DFT results

Within PBEsol on r2SCAN geometries, one impact of a neutral 14.3 eV Xe atom on clean (111)-oriented platinum surface (incident angle 45° (0° = normal), undeflected path 1.17 Å from one Pt and 1.94 Å from a second, both in the topmost layer, sample at 0 K, frame with the highest force on the projectile) (remark: not checked against measurements; one trajectory, not a mean) is found to have a PE vs. resting slab + distant projectile of 5.29 eV.